First-principles data

Compound  Space group  System  Functional  Remark  Result
Pb₄SnSe₄Te  R3m, #160  -  PET-OMat-S (machine-learned potential)  -  formation energy from the elements -0.51 eV atom⁻¹
ScInNb2S4Se4  Cm  sheet, 1 layer  vdW-DF-cx  -  calculated E_gap 0.00 eV
BiSbSeTe2  R3m  sheet, 3 layers  PBE+D3(BJ)  doubtful  ionisation energy 4.75 eV
ordered W₀.₅Mo₀.₅N  Pmc2₁, #26  neutral N monovacancy (next to 4 Mo and 2 W), 32-atom supercell  optB88-vdW  -  D(E) averaged from about 0.4 eV below to about 0.4 eV above E_F 0.403 states/eV per atom